First-principles data

[HSE06 hybrid DFT] cubic yttrium aluminum oxide Y3AlO [#221], neutral Al_Y, 40-atom supercell: near-Fermi-level density of states (DOS, window half-width ≈ 0.4 eV) = 0.492 states/eV per atom
[DFT-LDA] rhombohedral Sr-Mg-Ag-Zn compound SrMg4AgZn2 [#166], In_Ag, on 1 of 4 sublattice sites: near-Fermi-level density of states (DOS, window half-width ≈ 0.4 eV) = 0.435 states/eV per atom
[DFT (PBEsol)] CoPt2Cu4 [Immm]: near-Fermi-level density of states (DOS, window half-width ≈ 0.4 eV) = 0.792 states/eV per atom, spin polarization P close to the Fermi level = -51.90 %, maximum site-projected spin moment = 1.771 Bohr magnetons
[HISS] rhombohedral ordered In3Se1.5S2.5 [#160]: near-Fermi-level density of states (DOS, window half-width ≈ 0.4 eV) = 0.280 states/eV per atom
[r2SCAN meta-GGA] trigonal ordered Hf0.5Ti0.5As0.5P0.5 [#164], Sb_As, on 1 of 8 sublattice sites: near-Fermi-level density of states (DOS, window half-width ≈ 0.4 eV) = 0.337 states/eV per atom
[r2SCAN meta-GGA] Y6C2N [C2/m], neutral Y vacancy (next to 3 C), 36-atom cell (remark: doubtful: the average over energy may be far from the value at the Fermi level itself, and can even change the other way): near-Fermi-level density of states (DOS, window half-width ≈ 0.4 eV) = 0.689 states/eV per atom
[DFT (PBEsol)] monoclinic Mg-Ir-Zn compound MgIrZn [#12], neutral Mg_Zn, 36-atom supercell: near-Fermi-level density of states (DOS, window half-width ≈ 0.4 eV) = 0.559 states/eV per atom
[DFT (PBEsol)] tetragonal Hf-Pt-Ag compound HfPt6Ag [#123], neutral V_Pt (next to 4 Ag and 8 Pt), 32-atom supercell: near-Fermi-level density of states (DOS, window half-width ≈ 0.4 eV) = 0.783 states/eV per atom
[r2SCAN meta-GGA] cubic Ti-Al compound TiAl12 [#204]: near-Fermi-level density of states (DOS, window half-width ≈ 0.4 eV) = 0.511 states/eV per atom
[DFT-LDA] rhombohedral strontium nickel boride SrNi12B6 [#166], Au_Ni (3-fold site), 4.17% Au doping: near-Fermi-level density of states (DOS, window half-width ≈ 0.4 eV) = 0.490 states/eV per atom
[HSE06 hybrid DFT] La2IrGe3 [P6/mmm], K substituting for La (next to 12 Ge), 1 in 8: near-Fermi-level density of states (DOS, window half-width ≈ 0.4 eV) = 0.338 states/eV per atom
[HSEsol] rhombohedral lanthanum bismuth oxide La3BiO [#166]: near-Fermi-level density of states (DOS, window half-width ≈ 0.4 eV) = 0.835 states/eV per atom
[DFT (PBEsol)] rhombohedral hafnium zirconium tungsten carbide HfZr3WC5 [#160] (remark: doubtful: the cells may differ in a second way, such as a distortion that only some of them made, so their differences needn't come from the stated change): near-Fermi-level density of states (DOS, window half-width ≈ 0.4 eV) = 0.237 states/eV per atom
[DFT (PBEsol)] tetragonal Fe-Co-Ni compound Fe6CoNi3 [#99], Pt_Ni (site 3 of 3), 8.33% Pt doping: near-Fermi-level density of states (DOS, window half-width ≈ 0.4 eV) = 1.132 states/eV per atom, spin polarization P close to the Fermi level = -6.41 %, cell spin magnetic moment = 70.22 Bohr magnetons, maximum site-projected spin moment = 2.553 Bohr magnetons
[r2SCAN meta-GGA] monoclinic Ta-Nb-W compound TaNb2W8 [#12]: near-Fermi-level density of states (DOS, window half-width ≈ 0.4 eV) = 0.413 states/eV per atom
[DFT-LDA] trigonal palladium phosphide Pd2P [#157], neutral V_Pd (4-fold site), 27-atom supercell: near-Fermi-level density of states (DOS, window half-width ≈ 0.4 eV) = 0.525 states/eV per atom
[r2SCAN+rVV10] hexagonal yttrium indium oxide Y3InO [#194], neutral V_In, 30-atom supercell: near-Fermi-level density of states (DOS, window half-width ≈ 0.4 eV) = 0.944 states/eV per atom
[r2SCAN meta-GGA] YbSi3 [I4/mmm], neutral Yb vacancy (12-fold site), 64-atom cell (remark: doubtful): near-Fermi-level density of states (DOS, window half-width ≈ 0.4 eV) = 0.881 states/eV per atom
[DFT (PBEsol)] rhombohedral Y8As4PSe3 [#166], neutral V_Y (next to 3 As, 1 P and 2 Se), 32-atom supercell: near-Fermi-level density of states (DOS, window half-width ≈ 0.4 eV) = 0.195 states/eV per atom
[MS-PBEl] Mg4SnSb [P4/mmm], neutral C interstitial, 48-atom cell: near-Fermi-level density of states (DOS, window half-width ≈ 0.4 eV) = 0.334 states/eV per atom
[DFT (PBEsol)] tetragonal ordered Ba0.5Sr0.5TaIr [#99]: near-Fermi-level density of states (DOS, window half-width ≈ 0.4 eV) = 0.841 states/eV per atom, mixing energy relative to SrTaIr and BaTaIr in the P4/nmm structure = 9.380 meV per atom
[r2SCAN+rVV10] triclinic ordered TaW0.5Mo0.5Se4 [#1], As_Se (site 7 of 8), on 1 of 16 sublattice sites (remark: doubtful: the cells may differ in a second way, such as a distortion that only some of them made, so their differences needn't come from the stated change): near-Fermi-level density of states (DOS, window half-width ≈ 0.4 eV) = 0.444 states/eV per atom
[HSE06 hybrid DFT] tetragonal Ca-Cu compound Ca3Cu2 [#127], Sc_Ca (6-fold site), on 1 of 18 sublattice sites: near-Fermi-level density of states (DOS, window half-width ≈ 0.4 eV) = 0.583 states/eV per atom
[r2SCAN meta-GGA] ScTiNi [Pnma]: near-Fermi-level density of states (DOS, window half-width ≈ 0.4 eV) = 0.725 states/eV per atom
[HSE06 hybrid DFT] monoclinic chromium tungsten nitride CrWN2 [#8], Cu_Cr, on 1 of 8 sublattice sites: near-Fermi-level density of states (DOS, window half-width ≈ 0.4 eV) = 0.154 states/eV per atom, spin polarization P close to the Fermi level = 16.36 %, cell spin magnetic moment = 1.949 Bohr magnetons, maximum site-projected spin moment = 3.029 Bohr magnetons
[SG4] Sr4Zn [I4/mmm]: near-Fermi-level density of states (DOS, window half-width ≈ 0.4 eV) = 1.107 states/eV per atom
[rVV10] Ta2WVS8 [P3m1], P substituting for S (site 6 of 8), 1 in 24: near-Fermi-level density of states (DOS, window half-width ≈ 0.4 eV) = 0.540 states/eV per atom, spin polarization P close to the Fermi level = -8.28 %, cell spin magnetic moment = 2.908 Bohr magnetons, maximum site-projected spin moment = 0.883 Bohr magnetons
[HSE06 hybrid DFT] orthorhombic Ni-Cu compound Ni2Cu5 [#71]: near-Fermi-level density of states (DOS, window half-width ≈ 0.4 eV) = 0.321 states/eV per atom
[DFT-LDA] Mo2CoAl9 [P1], neutral Al vacancy (site 1 of 5), 36-atom cell: near-Fermi-level density of states (DOS, window half-width ≈ 0.4 eV) = 0.523 states/eV per atom
[rVV10] monoclinic MoReS3Te [#6]: near-Fermi-level density of states (DOS, window half-width ≈ 0.4 eV) = 0.467 states/eV per atom
[DFT (PBEsol)] hexagonal La-Pd-Ga compound LaPdGa [#187], neutral Pd_i, 36-atom supercell: near-Fermi-level density of states (DOS, window half-width ≈ 0.4 eV) = 0.727 states/eV per atom
[SOGGA] tetragonal lanthanum copper gallium germanide La2Cu3GaGe4 [#115]: near-Fermi-level density of states (DOS, window half-width ≈ 0.4 eV) = 0.279 states/eV per atom